Computed values

PW91 predicts that Zn2SSe (P-4m2) has an average volume per atom of 21.7 A^3/atom.

DFT (PBEsol) gives Nb3AlC2 (P63/mmc) (+1% biaxial strain in the (0001) plane) an average volume per atom of 13.4 A^3/atom.

PET-OMat-S (machine-learned potential) predicts that HfO₈Zr₃ (P4̄m2, No. 115) (+3% biaxial strain parallel to (001)) has an average volume per atom of 12.0 A^3/atom.

SevenNet-l3i5 (machine-learned potential) predicts that Pb2HfTiO6 (Amm2) has an average volume per atom of 14.0 A^3/atom.